Calculated properties

r²SCAN run on PdTlSe in C2/m finished: density of states within about 0.2 eV of the Fermi level = 0.098 states/eV per atom
GGA-PBEsol run on MgY3Sn2 in P4/mmm, on the lattice of MgY3Ga2 finished: density of states within about 0.2 eV of the Fermi level = 0.520 states/eV per atom, elastic constant C11 = 83.88 GPa, elastic constant C12 = 90.86 GPa, elastic constant C13 = 79.53 GPa, elastic constant C33 = 107.6 GPa, elastic constant C44 = 38.84 GPa
HSE run on Sr₃C in Cmme, at 1 GPa finished: density of states within about 0.2 eV of the Fermi level = 0.702 states/eV per atom
r²SCAN run on ScFeC₂ in P4/nmm finished: density of states within about 0.2 eV of the Fermi level = 0.405 states/eV per atom, spin polarisation near the Fermi level = -23.37 %, largest spin moment on one atom = 2.083 μB
r²SCAN run on VSn₂ in P6₄22, in the NbSn₂ lattice finished: density of states within about 0.2 eV of the Fermi level = 0.351 states/eV per atom, spin polarisation near the Fermi level = -36.52 %, largest spin moment on one atom = 1.233 μB
GGA-PBEsol run on Ti₂GaC in R3m, uniaxial strain ε = -1% along [11̄00] finished: density of states within about 0.2 eV of the Fermi level = 0.326 states/eV per atom, mean Fermi velocity = 4.332 10⁵ m/s, energy relative to the unstrained cell = 1.257 meV/atom, uniaxial stress, positive in tension = -2.999 GPa
GGA-PBEsol run on Co₂C in Pnnm finished: density of states within about 0.2 eV of the Fermi level = 0.933 states/eV per atom
GGA-PBEsol run on Fe₂CoPt in I4/mmm finished: density of states within about 0.2 eV of the Fermi level = 1.065 states/eV per atom, mean Fermi velocity = 3.096 10⁵ m/s, spin polarisation near the Fermi level = -36.87 %, largest spin moment on one atom = 2.631 μB, orbital moment of the most magnetic element = 0.069 μB
GGA-PBEsol run on CeCoNiAs₂ in P4/nmm, uniaxially strained by -3.6% along [110], zero transverse strain finished: density of states within about 0.2 eV of the Fermi level = 0.745 states/eV per atom, energy relative to the unstrained cell = 15.59 meV/atom, uniaxial stress, positive in tension = -9.110 GPa
WC run on HfCrPt₆ in P4/mmm finished: density of states within about 0.2 eV of the Fermi level = 0.975 states/eV per atom, spin polarisation near the Fermi level = 55.35 %, largest spin moment on one atom = 2.919 μB
SCAN run on ordered ZrSi₀.₅Ge₀.₅ in Fm3̄m, at 12 GPa finished: density of states within about 0.2 eV of the Fermi level = 1.158 states/eV per atom, mean Fermi velocity = 3.609 10⁵ m/s
LAK run on V5CoSi2 in P-4m2 finished: density of states within about 0.2 eV of the Fermi level = 0.704 states/eV per atom
vdW-DF-cx run on CaCuO₂ in Cmmm finished: density of states within about 0.2 eV of the Fermi level = 0.266 states/eV per atom
r²SCAN run on TaAu₆Ag in C2/m finished: density of states within about 0.2 eV of the Fermi level = 0.346 states/eV per atom
GGA-PBEsol run on Fe₄Pt₅Ni in P4/mmm, at 3 GPa finished: density of states within about 0.2 eV of the Fermi level = 0.889 states/eV per atom, spin polarisation near the Fermi level = -25.19 %, largest spin moment on one atom = 2.825 μB
OFR2 run on LaPtPb₂Si in I4mm finished: density of states within about 0.2 eV of the Fermi level = 0.294 states/eV per atom